MgCu2TiS4 (I-4, No. 82) by DFT-LDA => calculated smallest direct gap 1.385 eV
Cu2GaAlS4 (I-4), +3% uniaxial strain along [110], other dimensions held by hybrid DFT (HSE06) => calculated smallest direct gap 2.503 eV, hole mass (harmonic mean over directions) 0.678 m_e, energy relative to the unstrained cell 6.597 meV/atom, uniaxial stress, positive in tension 3.960 GPa
CaAl2ZrO6 (R32, No. 155) by r²SCAN+rVV10 => calculated smallest direct gap 4.264 eV
Mg2Ge3ZnO6 (Pm, No. 6) by TPSSh => calculated smallest direct gap 2.490 eV, median energy of the optical transitions 7.031 eV
In2B2N3As (Imm2, No. 44) by hybrid DFT (HSE06) => calculated smallest direct gap 0.701 eV
C6H5I2N (P212121, No. 19), +2% biaxial strain in the (010) plane, other dimensions held by HSEsol+SOC => calculated smallest direct gap 3.744 eV
wurtzstannite copper zinc tin sulphide by hybrid DFT (HSE06) => calculated smallest direct gap 1.407 eV, median energy of the optical transitions 6.608 eV
In2PbZrO6 (R3, No. 146), on the lattice of Sc2PbZrO6 by BLYP => calculated smallest direct gap 3.047 eV
BaCa2GaO4F (I4/mcm, No. 140), -2% biaxial strain in the (001) plane by DFT (r2SCAN) => calculated smallest direct gap 5.134 eV
InGaPAs (Cm, No. 8), +1% uniaxial strain along [001] by DFT (PBEsol) (remark: doubtful: the gap is so narrow that the bands may be crossed or inverted) => calculated smallest direct gap 0.098 eV
Cu4AlGa2BS8 (C2, No. 5), -1.5% biaxial strain in the (001) plane by PBE0 => calculated smallest direct gap 3.518 eV
NbOBrI2 (C2/m, No. 12) by HSE06+D3(BJ) => calculated smallest direct gap 1.457 eV